Q: What does HSE12 give for the neutral H interstitial in monoclinic Ge4 Si4 Ti3 V1 (C2) (calculated in a cell of 36 atoms)?
A: The density of states within about 0.4 eV of the Fermi energy is 0.214 states/eV per atom.

Q: What does N12 give for tetragonal Ge2 Hf1 Ni1 (P4/nmm)?
A: The density of states within about 0.4 eV of the Fermi energy is 0.601 states/eV per atom.

Task: estimate the r²SCAN+SOC result for tetragonal Be12 Mo1 (I4/mmm).
Answer: density of states within about 0.4 eV of the Fermi energy 0.150 states/eV per atom

Task: estimate the DFT (PBEsol) result for Hg2PoTe (P4/mmm).
Answer: density of states within about 0.4 eV of the Fermi energy 0.540 states/eV per atom

Q: What does r²SCAN+rVV10 give for Zn on the Cu site in tetragonal Al1 Cu4 Ga1 Sc1 Ti1 (P4/mmm) (1 out of 16)?
A: The density of states within about 0.4 eV of the Fermi energy is 0.292 states/eV per atom.

Task: estimate the AM05 result for tetragonal Cr1 Hf2 Ir1 (P4/mmm).
Answer: density of states within about 0.4 eV of the Fermi energy 0.839 states/eV per atom, spin polarization around the Fermi energy -27.20 % and maximum site-projected spin moment 0.909 μ_B

Task: estimate the hybrid DFT (HSE06) result for Sc substituting for Al in B2 CoAl (Pm-3m) (1 in 16).
Answer: density of states within about 0.4 eV of the Fermi energy 0.239 states/eV per atom

Q: What does DFT (r2SCAN) give for Ta on the Nb site in tetragonal Ca1 Ir2 Nb2 (I4/mmm) (1 out of 10)?
A: The density of states within about 0.4 eV of the Fermi energy is 0.491 states/eV per atom.